{"compound": "ordered In0.625Ga0.375N", "space_group": "P-4", "system": "+1% biaxial strain in the (001) plane, other dimensions held", "method": "DFT-PBE", "calculated VBM–CBM gap [eV]": 0.0}
{"compound": "chalcopyrite cadmium germanium diphosphide", "space_group": "I-42d", "system": "-1.5% uniaxial strain along [100]", "method": "DFT-r2SCAN", "calculated VBM–CBM gap [eV]": 1.3, "observed": "CdGeP2 (chalcopyrite, I-42d): band gap = 1.72 eV (300 K, direct, undoped)"}
{"compound": "lithium zinc tin sulfide (Li2ZnSnS4)", "space_group": "I-4", "method": "vdW-DF-cx", "calculated VBM–CBM gap [eV]": 2.1, "observed": "Li2ZnSnS4 (phase not stated): band gap = 2.87 eV"}
{"compound": "barium strontium titanium oxide (Ba2SrTi3O9)", "space_group": "Cmmm", "system": "at 12 GPa", "method": "DFT-PBE", "calculated VBM–CBM gap [eV]": 1.9}
{"compound": "vanadium niobium oxide (VNbO4)", "space_group": "Cmmm", "system": "at 4 GPa", "method": "DFT-r2SCAN", "calculated VBM–CBM gap [eV]": 0.0}
{"compound": "MAX-phase V2GaN", "system": "-1% uniaxial strain along [0001]", "method": "AM05", "calculated VBM–CBM gap [eV]": 0.0}
{"compound": "Fe6PtNi", "space_group": "P4/mmm", "system": "-1.5% uniaxial strain along [100]", "method": "WC", "calculated VBM–CBM gap [eV]": 0.0}
{"compound": "boron monophosphide", "space_group": "P-6m2", "system": "started as WC type", "method": "PBE+D3(BJ)", "calculated VBM–CBM gap [eV]": 0.0, "observed": "BP (F-43m): band gap = 2.1 eV (indirect)"}
{"compound": "ordered InAs0.5P0.5", "space_group": "P-4m2", "method": "PBE0", "calculated VBM–CBM gap [eV]": 1.3}
{"compound": "zinc chromite", "space_group": "I41/amd", "method": "DFT-PBEsol", "calculated VBM–CBM gap [eV]": 1.2}
{"compound": "LiCo2 intermetallic", "space_group": "P63/mmc", "system": "no spin", "method": "DFT-r2SCAN", "calculated VBM–CBM gap [eV]": 0.0}
{"compound": "W3SiC4", "space_group": "P-43m", "method": "DFT (LDA)", "calculated VBM–CBM gap [eV]": 0.0}
{"compound": "B2NP", "space_group": "R3m", "system": "+1% biaxial strain in the (0001) plane", "method": "HSE06@PBE", "calculated VBM–CBM gap [eV]": 1.3}
{"compound": "gadolinium gold arsenide (Gd2AuAs4)", "space_group": "P-4m2", "method": "PW91", "calculated VBM–CBM gap [eV]": 0.0}
{"compound": "gamma''-iron mononitride", "system": "-0.8% uniaxial strain along [110]", "method": "DFT-r2SCAN", "calculated VBM–CBM gap [eV]": 0.0}
{"compound": "ordered LiTa0.5Nb0.5O3", "space_group": "R3", "system": "-2.25% biaxial strain in the (11-20) plane", "method": "DFT-PBE", "calculated VBM–CBM gap [eV]": 3.6}
{"compound": "ordered PbSn2S0.5Se2.5", "space_group": "Cm", "method": "HSE06@PBE", "remark": "doubtful: the step to a band edge, which was taken from another method's bands, may not hold here", "calculated VBM–CBM gap [eV]": 0.3}
{"compound": "KHgCl3", "space_group": "Pm-3m", "system": "at 0.5 GPa", "method": "DFT-PBE", "calculated VBM–CBM gap [eV]": 0.0}
{"compound": "ferrous aluminate", "space_group": "Fd-3m", "system": "+2.25% biaxial strain in the (001) plane, other dimensions held", "method": "DFT-PBEsol", "calculated VBM–CBM gap [eV]": 0.0}
{"compound": "barium titanium tantalum oxide (Ba2TiTaO6)", "space_group": "P4/mmm", "system": "on the lattice of Pb2TiTaO6", "method": "DFT-PBE", "calculated VBM–CBM gap [eV]": 0.0}
{"compound": "hcp Al", "space_group": "P63/mmc", "method": "DFT (LDA)", "calculated VBM–CBM gap [eV]": 0.0, "observed": "Al (Fm-3m): band gap = 0 eV (a metal, no gap)"}
{"compound": "19H-SiC", "space_group": "P3m1", "method": "SCAN", "calculated VBM–CBM gap [eV]": 2.3, "observed": "SiC (3C): band gap = 2.3 eV (indirect; same value listed for 0 K and room temperature)"}
{"compound": "ordered Mg0.8Zn0.2O", "space_group": "I4/m", "method": "HSE06@PBE", "calculated VBM–CBM gap [eV]": 5.2}
{"compound": "potassium lithium gallium oxide (K2Li3GaO4)", "space_group": "P21/c", "system": "+1.6% biaxial strain in the (001) plane, other dimensions held", "method": "HSE06@PBE", "calculated VBM–CBM gap [eV]": 4.9}